Computed values

compound; symmetry; case; functional; remark; ionisation energy [eV]
(110)-oriented Ge₂N₂O surface; #36; 9.8 Å thick layer; PBE0@PBE; -; 7.86
Zn₂NCl; #156; free-standing 2D crystal, 1 ML; PBE+D3(BJ); doubtful; 3.97
pretulite (ScPO₄); -; (110) slab, 7.0 Å thick layer; r2SCAN+rVV10; -; 8.19
BaZnO2; P3121; (10-10) surface, 17.0 Å film; vdW-DF-C09; -; 3.63
(110)-oriented InScYN₃ surface; #107; 4.7 Å thick layer; DFT-HSE06; -; 4.12
(112̄0)-oriented PtSeTe surface; #156; 3.9 Å thick layer; DFT-PBE; -; 4.67
Mo₂S₃Se; #11; free-standing 2D crystal, N = 2 layers; rev-vdW-DF2; -; 5.26
(001)-oriented TcAgO₄ surface; #88; 11.1 Å thick layer; DFT-PBE; -; 7.40